DFT results

* TaNb [Pm-3m]: r2SCAN number of electrons in occupied 5d states per Ta atom 3.9, E_F-referenced center of mass of the occupied Ta 5d partial DOS -1.63 eV, number of electrons in occupied 4d states per Nb atom 4.3, E_F-referenced center of mass of the occupied Nb 4d partial DOS -1.69 eV
* Ta6RhSn [Pm-3]: r2SCAN number of electrons in occupied 5p states per Sn atom 2.9, E_F-referenced center of mass of the occupied Sn 5p partial DOS -4.19 eV